the gas-phase dissociative electron attachment e⁻ + Y(SiH3)3 → Y(SiH3)2 + SiH3⁻
functional: B2GP-PLYP-D3(BJ)//ωB97X-D3(BJ)
remark: not checked against measurements
0 K thermochemical threshold energy: 1.11 eV

the gas-phase dissociative ionization e⁻ + La(iPrCp)2 → La(iPrCp) + iPrCp⁺ (rearranged) + 2 e⁻
functional: r2SCAN-D4//ωB97X-D3(BJ)
remark: not checked against measurements; a ground state's spin is unsure
0 K thermochemical threshold energy: 11.06 eV

gas-phase dissociative ionization e⁻ + Mg(NH2)(OtBu) → Mg(OtBu) + NH2⁺ + 2 e⁻
functional: B2GP-PLYP-D3(BJ)//ωB97X-D3(BJ)
remark: not checked against measurements
0 K thermochemical threshold energy: 14.58 eV

the gas-phase dissociative ionization e⁻ + HCOOH → HOCO + H⁺ + 2 e⁻, parent molecule: formic acid
functional: ωB97M-V//ωB97X-D3(BJ)
0 K thermochemical threshold energy: 17.70 eV